Computed values

| formula | space group | case | method | remark | ⁶⁹Ga isotropic hyperfine coupling [MHz] | b(⁶⁹Ga) (axial hf term, A∥ = a + 2b) [MHz] |
|---|---|---|---|---|---|---|
| wurtzite GaN | P63mc | Ca on Ga's site next to Fe on Ga's site, charge -1, spin 5/2, about Cs symmetry, nucleus: Ga with 4 N at 1.89 to 1.97 Å, 3.29 Å from the atom with the most spin, mean of 2 alike | DD-PBE0 on HSE06 geometries | the isotropic part lacks core polarization | 7.63 | 0.86 |
| monoclinic Ga2O3 | - | Zn_Ga-Zn_Ga pair, charge -1, spin 1/2, on the Ga site with 4 O at a mean 1.84 Å and the Ga site with 4 O at a mean 1.84 Å, about Cs symmetry, nucleus: Ga with 6 O at 1.89 to 2.11 Å, 3.54 Å from the atom with the most spin | PBEsol on HSE06 geometries | the isotropic part lacks core polarization | -7.13 | 0.46 |